DFT results

According to PBE0-D3(BJ), the gas-phase reaction Zr(OMe)3(OtBu) → Zr(OMe)2(OtBu) + OMe has a length of the Zr-O bond to the dissociating ligand before dissociation of 1.927 Å, a sum of Wiberg-Mayer bond orders to the leaving ligand of 0.94, a compliance-based force constant of the bond that breaks of 375 N/m, a Q<sub>Bader</sub>(L), L = leaving ligand, reactant geometry of -0.67 e and a bond snapping energy (electronic, unrelaxed fragments) of 495 kJ/mol.

According to optB88-vdW//rev-vdW-DF2, cyclo[C(CH<sub>2</sub>CH<sub>3</sub>)(SiI<sub>2</sub>)CHCHCHCH]* → cyclo[C(CH<sub>2</sub>CH<sub>3</sub>)(SiI)CHCHCHCH]* + I* on Si-terminated IrSi(011) (b < a < c) (remark: the same calculation in rev-vdW-DF2 missed its lab check) has a forward activation barrier from the adsorbed reactant of 0.15 eV.

According to r2SCAN ΔSCF on r2SCAN+rVV10 geometries, a Cl atom (in Cl3Ti; bonded to Ti, and to Hf of the surface; one of 2 alike) of the adsorbed product of the step O-H* + TiCl4 → O-TiCl3* + HCl on hydroxyl-covered monoclinic HfO<sub>2</sub>(-111) with OH densities of 2.3 nm⁻² (terminal) and 2.3 nm⁻² (bridging) (adsorption density 0.76 nm⁻²) (remark: not checked against measurements; the product may have lower forms) has a Cl 2p3/2 core-level shift with respect to Ti-bound Cl in gaseous TiCl<sub>4</sub> of -2.10 eV, an initial-state component of the Cl 2p3/2 binding energy shift with respect to Cl bound to Ti in gaseous TiCl<sub>4</sub> of -1.00 eV and a final-state contribution to the Cl 2p3/2 core-level shift relative to Cl bonded to Ti in gas-phase TiCl<sub>4</sub> of -1.10 eV.

According to DD-RSH-CAM, the Ti interstitial in rhombohedral AlLaO<sub>3</sub> (remark: a lower state may be missing; the guest may have taken a host atom's site; a further charge may be stable; this method missed its lab check) has a max. stable charge state q of 4 e.

At the ωB97M-V/SMD//B3LYP-D4 with no outer waters level, the formation of the neutral aqueous complex [MnF<sub>3</sub>(H<sub>2</sub>O)<sub>3</sub>] from [MnF<sub>2</sub>(H<sub>2</sub>O)<sub>4</sub>]⁺ and F⁻ with release of H<sub>2</sub>O (remark: this method missed its lab check; the method's mean absolute error on like measurements is 8.1 log units) shows a log stability constant (log₁₀ K) at 25 °C of 17.9 and a Δ<sub>r</sub>G° at 25 °C of -102.1 kJ/mol.

According to DFT-r2SCAN, the Cu interstitial in t-O<sub>2</sub>Zr (remark: this charge state isn't settled) has a net atomic charge of Cu from Bader analysis, defect charge state +3 of 1.30 e.

According to DFT-r2SCAN, aluminum- and scandium-doped Pca2_1 HfO<sub>2</sub> with the two dopants on 6.25% and 6.25% of the cation sites respectively and 3.12% of the O sites vacant for charge compensation (fully relaxed, one Hf<sub>28</sub>Al<sub>2</sub>Sc<sub>2</sub>O<sub>62</sub> special quasirandom structure (SQS), single-domain, x_1 along the long axis and x_3 along P, with P referenced to fluorite) (remark: not checked against measurements) has a stiffness coefficient C11 of 304 GPa, a stiffness coefficient C22 of 376 GPa, a stiffness coefficient C33 of 395 GPa, a stiffness coefficient C23 of 132 GPa, a stiffness coefficient C13 of 80 GPa and a stiffness coefficient C12 of 114 GPa.

According to DFT-PBEsol, a Mo-site vacancy in Al<sub>5</sub>Mo (R-3c) (remark: the same calculation in r2SCAN missed its lab check on diffusion in compounds) has an E<sub>f</sub>,eff (300 °C, stoichiometric composition) of 1.23 eV.

At the r2SCAN+rVV10//rev-vdW-DF2 level, C<sub>6</sub>H<sub>6</sub> on Rh(211) (remark: the same calculation in rev-vdW-DF2 missed its lab check; the slab's lower magnetic state isn't used) shows an adsorption energy E<sub>ads</sub> (negative = bound) of -2.94 eV and a ΔE<sub>f</sub> [CH<sub>4</sub>(g)/H<sub>2</sub>(g) reference] of 4.33 eV.

According to CCSD(T)//ωB97X-D3(BJ), the gas-phase DI channel e⁻ + CH3CHFCH3 → 2e⁻ + CH3CFCH3⁺ + H (parent molecule: 2-fluoropropane) has a thermochemical reaction threshold ΔE(0 K) of 11.30 eV.

At the r2SCAN+rVV10//rev-vdW-DF2 level, the CH<sub>3</sub>CH<sub>2</sub>CH<sub>2</sub>CH<sub>2</sub> adsorbate on the Al/Sc-terminated Al<sub>3</sub>Sc(111) facet (remark: the same calculation in rev-vdW-DF2 missed its lab check) shows a ΔE<sub>f</sub> [CH<sub>4</sub>(g)/H<sub>2</sub>(g) reference] of 2.27 eV.

According to LAK on r2SCAN geometries, a Zn atom (bonded to 4 O; 3.82 Å from the defect) at interstitial H (charge -1; as H on metal; nearest metals Zn at 1.9 Å, In at 1.9 Å, In at 2.1 Å, In at 3.2 Å and In at 3.3 Å) in amorphous InGaZnO_x (In/Ga/Zn molar ratio 2/2/1) (remark: such values missed their lab check; a learned potential made the glass; usually not the lowest form at this charge) has a ⁶⁷Zn NMR quadrupolar coupling parameter C_Q of -6.2 MHz.

At the r2SCAN + Landauer transport level, Si at the [1-10]-tilt Σ3 (112) coherent twin boundary in body-centered cubic Mo (replacing Mo, 8.22 solute atoms per nm²) (remark: this method missed its lab check on pure metals' clean boundaries; may not be converged) shows an added area-specific resistance vs. the undoped boundary of 0.62 fΩ m², a specific resistance of 1.28 fΩ m², a 1 − T̄ (T̄ = mean electron transmission probability) of 60.6 % and a Landauer conductance per unit area of 0.4729 ×10¹⁵ S/m².

According to DFT-r2SCAN, an O atom (bonded to 3 In and 1 Zn; 2.60 Å from the defect) at an O vacancy holding one H (charge -1; as H on metal; the missing O was bonded to 2 In, 1 Ga and 1 Zn; nearest metals Zn at 1.8 Å, In at 1.8 Å, Zn at 2.5 Å, In at 2.7 Å and In at 3.5 Å) in amorphous InGaZnO_x (In/Ga/Zn molar ratio 4/1/1) (remark: not checked against measurements; a learned potential made the glass; it may ionize in a larger cell; metals trap two of the electrons, and in HSE06 such forms are almost never as stable as charge +1; without the cell's charged background, about 0.2 eV higher per unit of positive charge; with the core hole its sign may differ) has an initial-state chemical shift of the O 1s binding energy from its mean in the defect-free film of 0.06 eV and an initial-state oxygen 1s core-electron binding energy minus that of the same atom without the defect of 0.18 eV.

At the HSE06 + transition-state theory with a kT/h prefactor level, the oxygen vacancy (V_O) close to the interface of ZnO(11-20) with amorphous Al<sub>2</sub>O<sub>3</sub> (2.3 Å into the ZnO from interface 1, total charge +1, reaction: H in the O vacancy → the vacancy + H on a nearby anion) (remark: one path at one site in one model; the products have a lower arrangement; not checked against measurements) shows a base-10 logarithm of the reverse rate constant (s⁻¹) including zero-point energy at 125 °C of 8.8 and a base-10 logarithm of the reverse rate constant (s⁻¹) including zero-point energy at 400 °C of 10.7.

According to a collision-limit estimate on ωB97M-V//PBE0-D3(BJ), the gas-phase reaction TiCl3(NH2) → TiCl3 + NH2 (remark: not checked against measurements) has a log10 of an upper bound on the high-pressure rate constant in s⁻¹ at 200 °C of -17.0, a log10 of an upper bound on the high-pressure rate constant in s⁻¹ at 300 °C of -11.0 and a log10 of an upper bound on the high-pressure rate constant in s⁻¹ at 400 °C of -6.9.

At the harmonic transition-state theory on r2SCAN+rVV10//rev-vdW-DF2 level, the reaction cyclo[CH(SiH)CHCHCHCH]* → cyclo[CH(Si)CHCHCHCH]* + H* on Ni/Si-terminated NiSi(010) (axes b < a < c) (remark: the same calculation in rev-vdW-DF2 missed its lab check on barriers; a lower minimum than the products' lies just after the saddle) shows a log10 of the reverse rate constant in s⁻¹ at 300 °C, per site at unit coverages of 11.5.

At the HSE06+D3(BJ)//r2SCAN+rVV10 level, Re_4 on clean α-Al<sub>2</sub>O<sub>3</sub>(0001) (no chemical reaction with the support) (remark: the same calculation in r2SCAN+rVV10 missed its lab check; the program warned about an electronic state; the flat form isn't level) shows an energy of the heaped or upright form less the flat-lying form of 0.36 eV.

At the PBE0-D3(BJ) level, the gas-phase reaction VOCl3 → VOCl2 + Cl shows a bond dissociation enthalpy (BDE) at 298 K of 313.5 kJ/mol and an entropy change of the reaction at 298 K and 1 bar of 150 J/(mol K).

At the CCSD(T)//ωB97X-D3(BJ) level, the gas-phase dissociative ionization e⁻ + Si(OMe)2 → Si(OMe) + OCH3⁺ (rearranged) + 2 e⁻ (remark: not checked against measurements) shows a thermochemical reaction threshold ΔE(0 K) of 11.97 eV.

According to PBEsol ΔSCF on r2SCAN+rVV10 geometries, a C atom (bonded to 3 H and N; C-N 1.35 Å; one of 2 alike) of intact adsorbed ZrCp(NMe2)3 on p(2×2)-O/Ir(111) (0.25 ML, fcc hollow) (adsorption density 0.98 nm⁻²) (remark: its lab check passed, but had no case like this) has a BE(C 1s) relative to the Fermi edge with single-line experimental calibration of 284.72 eV.

At the DFT-r2SCAN level, the Mg-F pair (Mg<sub>Ga</sub>–F<sub>i</sub>) in hexagonal GaN (charge -2, atom: Mg with 1 F at 1.88 Å and 4 N at 2.05 to 2.14 Å, part of the defect) shows a ground-state partial charge on magnesium from Bader analysis of 1.64 e.

At the r2SCAN on HSE06 geometries level, interstitial Al in w-AlN (charge +2, spin 1/2, about C3v symmetry, nucleus: N with 4 Al at 1.88 to 1.90 Å, 4.72 Å from the atom with the most spin, mean of 3 alike) (remark: this charge is never the stable one) shows a ¹⁴N NQCC of 0.09 MHz and an atomic spin population (Voronoi partitioning) of 0.004 electrons.

According to r2SCAN-D4//ωB97X-D3(BJ), gas-phase BiOF fragmenting into BiO and atomic fluorine (remark: not checked against measurements) has a bond dissociation energy at 0 K of 3.98 eV.